Simulation summary

hexagonal zirconium tin nitride Zr2SnN in P6_3/mmc
functional: r²SCAN
net magnetic moment: 0.00 μB per atom

rhombohedral SrLaNiFeO6 in R3
functional: r2SCAN+U
formation energy: -2.36 eV per atom

monoclinic BaGe2S5 in C2
functional: r2SCANh
calculated band gap: 3.61 eV

orthorhombic cesium iron oxide CsFeO2 in Ima2
functional: a learned potential
height above the crystal of the lowest other structure that a search finds, as a learned potential, and not DFT, relaxes both: -4 meV per atom

tetragonal cerium copper phosphide CeCu2P2 in I4/mmm
functional: GGA-PBE
net magnetic moment: 0.00 μB per atom

triclinic SbXeF9 in P1
functional: r2SCAN+D4
volume: 15.4 Å³ per atom

tetragonal sodium rhodium hydride Na3RhH4 in I4/mmm, gap: HSE06, wavelength: 589, thickness: 500
functional: r2SCAN with independent particles and HSE06's gap, at long wavelengths
long-wave refractive index by independent particles: 2.26
long-wave birefringence by independent particles: 0.333

cubic tin monosulfide (SnS) in P2_13
functional: r²SCAN
net magnetic moment: 0.00 μB per atom